Computed values

PBE predicts that W3Fe (space group R-3m, #166) has a formation energy of 0.13 eV/atom.

SevenNet-0 (machine-learned potential) predicts that CdIn4As4S (space group R3m, #160) has a formation energy of -0.30 eV/atom.

r2SCAN+rVV10 predicts that AgSbBr4 (space group P3m1, #156) (remark: doubtful: it includes the strain energy of another functional's geometry) has a formation energy of -0.57 eV/atom.

PET-OMat-S (machine-learned potential) predicts that Ni4AgCuSn2 (space group R3m, #160) has a formation energy of 0.02 eV/atom.

r2SCAN+rVV10 predicts that Ge2ScSbTe5 (space group R3m) has a formation energy of -0.43 eV/atom.

PBEsol predicts that Nb2CN (space group Pmm2, #25) has a formation energy of -0.94 eV/atom.

r2SCAN predicts that Ru2PtNi (space group Pmmm, #47) has a formation energy of 0.12 eV/atom.

r2SCAN gives Pb5Ge11 (space group P3m1) a formation energy of 0.23 eV/atom.